DFT results

Crystal & Case & Theory & Remark & E$_{ads}$ of the molecule (negative = bound) [eV] \\
\hline
pristine TiN(100) & bis(ethylcyclopentadienyl)ruthenium adsorbed on a full inhibitor layer of (dimethylamino)dimethyl(octyl)silane (bound by SiMe2(nOct)(NMe2) → SiC12H28N* + ½ H2; 1.1 per nm²), 1.78 nm² supercell & optB88-vdW//r²SCAN+rVV10 & not checked against measurements; its electronic state is in doubt & -0.82 \\